Computed values

monoclinic AsSeCl (C2/m, #12), two-dimensional (2D) nanosheet, 2 layers / PBEsol+D3 / mh* (harmonic average over directions): 0.585 mₑ